Calculated properties

| Crystal | Space group | Functional | Result |
|---|---|---|---|
| (110)-oriented Ba2ZnSe3 surface | Pnma, #62 | r2SCAN+rVV10 | surface energy 0.63 J/m2 |
| Co13Al11 | P4/mmm, #123 | r2SCAN | shear modulus 118 GPa; Young's modulus 291 GPa |